With GW (G₀W₀@HSE06), we obtain for tetragonal GeCO4 (I-4) a strong-absorption onset (α = 10 μm⁻¹) of 9.425 eV, a reflectance at 589 nm of 5.367 %, a refractive index at a wavelength of 589 nm of 1.603, a 589 nm extinction coefficient of 0.000, a refractive index at a wavelength of 193 nm of 1.715 and a 193 nm extinction coefficient of 0.000.
Calculations on Y2S3 (Fddd) (on the lattice of Sc2S3) with DFT-PBEsol yield a strong-absorption onset (α = 10 μm⁻¹) of 1.731 eV, a reflectance at 589 nm of 32.15 %, a refractive index at a wavelength of 589 nm of 3.361, a 589 nm extinction coefficient of 0.893, a refractive index at a wavelength of 193 nm of 2.499 and a 193 nm extinction coefficient of 1.439. In the lab, unstrained Y2S3 (P21/m) shows a refractive index of 2.61 (at 589 nm).
With DFT-PBEsol, we obtain for orthorhombic Sn2MgO3 (Pmn21) (+1% (001) biaxial strain) a strong-absorption onset (α = 10 μm⁻¹) of 1.448 eV, a reflectance at 589 nm of 28.43 %, a refractive index at a wavelength of 589 nm of 3.036, a 589 nm extinction coefficient of 0.824, a refractive index at a wavelength of 193 nm of 1.552 and a 193 nm extinction coefficient of 1.116.
Calculations on orthorhombic carbon disulphide (Cmce) with rVV10 yield a strong-absorption onset (α = 10 μm⁻¹) of 2.885 eV, a reflectance at 589 nm of 21.57 %, a refractive index at a wavelength of 589 nm of 2.735, a 589 nm extinction coefficient of 0.000, a refractive index at a wavelength of 193 nm of 1.757 and a 193 nm extinction coefficient of 0.321.
Calculations on orthorhombic Rb2TlPO4 (Imm2) with GW (G₀W₀@r2SCAN) yield a strong-absorption onset (α = 10 μm⁻¹) of 6.017 eV, a reflectance at 589 nm of 6.788 %, a refractive index at a wavelength of 589 nm of 1.705, a 589 nm extinction coefficient of 0.000, a refractive index at a wavelength of 193 nm of 2.076 and a 193 nm extinction coefficient of 0.352.
Calculations on K6OSe2 (P-3m1) with DFT-PBEsol yield a strong-absorption onset (α = 10 μm⁻¹) of 2.953 eV, a reflectance at 589 nm of 14.72 %, a refractive index at a wavelength of 589 nm of 2.237, a 589 nm extinction coefficient of 0.118, a refractive index at a wavelength of 193 nm of 1.157 and a 193 nm extinction coefficient of 1.282.
Calculations on tetragonal La2Sn2O5Se2 (I4/mmm) with mBJ yield a strong-absorption onset (α = 10 μm⁻¹) of 2.899 eV, a reflectance at 589 nm of 18.75 %, a refractive index at a wavelength of 589 nm of 2.502, a 589 nm extinction coefficient of 0.230, a refractive index at a wavelength of 193 nm of 2.323 and a 193 nm extinction coefficient of 1.327.
With hybrid DFT (HSE06), we obtain for monoclinic CuNbO3 (P21/c) (-2% (001) biaxial strain) a strong-absorption onset (α = 10 μm⁻¹) of 2.485 eV, a reflectance at 589 nm of 26.69 %, a refractive index at a wavelength of 589 nm of 3.137, a 589 nm extinction coefficient of 0.043, a refractive index at a wavelength of 193 nm of 2.652 and a 193 nm extinction coefficient of 1.003.